We ran DFT-r2SCAN on Ce4Ni15Al5 (space group #65) (remark: the magnetic order is undecided) and found that its magnetization M is 0.04 μB per atom.

When Y3Cu2Zn2P5 (space group R3m) is calculated with DFT-r2SCAN, the magnetization M is 0.00 μB per atom.

We ran DFT-r2SCAN on BaCaMg2 (space group P4/mmm) and found that its magnetization M is 0.00 μB per atom.

When Mg4P2Po (space group Fd-3m) is calculated with r²SCANh, the magnetization M is 0.00 μB per atom.